Ba₂SiO₄ (P2₁/m, #11), -1.2% equibiaxial strain in (100) by LDA → electron effective mass 0.45 m_e
Mg₂Cd₅Te₇ (R3m, #160), +0.75% equibiaxial strain in (0001) by r2SCAN → electron effective mass 0.12 m_e
C₂HgN₂O₂ (C2/m, #12) by r2SCAN+D4 → electron effective mass 2.19 m_e
LiVSe₂ (R3m, #160), +1.5% biaxial (0001) strain at constant perpendicular cell length by mBJ → electron effective mass 0.93 m_e
C₁₈H₁₂ (C2/c, #15), 1 GPa by HISS → electron effective mass 1.02 m_e
Rb₃TaSeTe₃ (Cmc2₁, #36), Cm configuration, 40% heteroatomic pairs by PBEsol → electron effective mass 0.92 m_e
CaAg₂S₂ (P3̄m1, #164), 10 GPa by HSE03 → electron effective mass 0.22 m_e
Sc2VAsO8 (I-4), +1% uniaxial strain along [001] by PBEsol → electron effective mass 3.34 m_e